Calculated properties

| Crystal | Space group | Method | Formation energy per atom [eV per atom] |
|---|---|---|---|
| LaGdCuO₄ | Pbcm, #57 | r²SCAN+U | -2.94 |